Computed values

Boltzmann transport with scattering in proportion to the density of states (r2SCAN's bands fitted to HSE06's, with spin-orbit coupling) gives Bi2MgTe4 (R-3m) (temperature: 900, bands: hse06) a Seebeck coefficient without doping at 900 K, with scattering in proportion to the density of states of -113 μV/K. Boltzmann transport with scattering in proportion to the density of states (r2SCAN's bands fitted to HSE06's, with spin-orbit coupling) predicts that ilmenite-type CuVO3 (No. 148) (temperature: 900, bands: hse06) has a Seebeck coefficient without doping at 900 K, with scattering in proportion to the density of states of -473 μV/K.